Calculated properties

Task: estimate the hybrid DFT (HSE06) result for Ta3NbPt8 in Immm (remark: doubtful: it includes the strain energy of another functional's geometry).
Answer: enthalpy of formation -0.92 eV per atom

Q: What does hybrid DFT (HSE06) give for ScRh2Pt in P4/mmm?
A: The enthalpy of formation is -0.95 eV per atom.

Task: estimate the SevenNet-0 (machine-learned potential) result for La2Y2SnGeO in Cmcm.
Answer: enthalpy of formation -1.47 eV per atom

Q: What does DFT-LDA give for W2MoS4Te2 in Cm (remark: doubtful: it includes the strain energy of another functional's geometry)?
A: The enthalpy of formation is -0.80 eV per atom.

Q: What does hybrid DFT (HSE06) give for Sn4Ge10SiC in P1 (remark: doubtful: it includes the strain energy of another functional's geometry)?
A: The enthalpy of formation is 0.19 eV per atom.

Q: What does hybrid DFT (HSE06) give for RbK2TiCl6 in R-3?
A: The enthalpy of formation is -2.03 eV per atom.

Task: estimate the DFT-LDA result for Sc5NiAg4 in P4/mmm (remark: doubtful: it includes the strain energy of another functional's geometry).
Answer: enthalpy of formation -0.34 eV per atom

Q: What does DFT (PBEsol) give for Mg4ZnCd3S8 in P1?
A: The enthalpy of formation is -1.04 eV per atom.

Q: What does hybrid DFT (HSE06) give for CaGa4O7 in C2/c (remark: doubtful: it includes the strain energy of another functional's geometry)?
A: The enthalpy of formation is -2.19 eV per atom.

Task: estimate the optB86b-vdW result for Sn4Cd2Te3S3 in Amm2 (remark: doubtful: it includes the strain energy of another functional's geometry).
Answer: enthalpy of formation -0.39 eV per atom

Task: estimate the DFT-LDA result for Mn2As in F-43m (remark: doubtful: it includes the strain energy of another functional's geometry).
Answer: enthalpy of formation -0.08 eV per atom

Q: What does DFT (r2SCAN) give for V5Sn in Cmmm?
A: The enthalpy of formation is -0.06 eV per atom.

Q: What does optB86b-vdW give for GeSi5 in R32 (remark: doubtful: it includes the strain energy of another functional's geometry)?
A: The enthalpy of formation is 0.02 eV per atom.

Q: What does GAM give for BaFe2P2O8 in R-3 (remark: doubtful: it includes the strain energy of another functional's geometry)?
A: The enthalpy of formation is -1.98 eV per atom.

Q: What does DFT (r2SCAN) give for U2SbAsSe2 in P21/m?
A: The enthalpy of formation is -1.28 eV per atom.

Q: What does MACE-MPA-0 (machine-learned potential) give for Zr2Ta3C5 in I4/mmm?
A: The enthalpy of formation is -0.75 eV per atom.

Q: What does DFT (PBEsol) give for Ti8Mn2Co3Rh3 in I4/mmm?
A: The enthalpy of formation is -0.54 eV per atom.

Q: What does PET-OMAD-S (machine-learned potential) give for Cu3AgSn2S4Se2 in P1?
A: The enthalpy of formation is -0.30 eV per atom.

Task: estimate the DFT-LDA result for Hf4TiC2N3 in Immm (remark: doubtful: it includes the strain energy of another functional's geometry).
Answer: enthalpy of formation -1.87 eV per atom

Q: What does PET-OMat-S+D3(BJ) (machine-learned potential) give for Cs2AuAs in Cmcm?
A: The enthalpy of formation is -0.48 eV per atom.

Task: estimate the DFT (r2SCAN) result for AuAgIn in I4mm (remark: doubtful: it includes the strain energy of another functional's geometry).
Answer: enthalpy of formation -0.06 eV per atom

Task: estimate the PET-OMAD-S (machine-learned potential) result for AgPb4 in Ccce.
Answer: enthalpy of formation 0.06 eV per atom

Task: estimate the DFT (r2SCAN) result for Ag10AlCd in C2/m.
Answer: enthalpy of formation -0.03 eV per atom

Task: estimate the TM result for CrCoP in Pnma (remark: doubtful: it includes the strain energy of another functional's geometry).
Answer: enthalpy of formation -0.63 eV per atom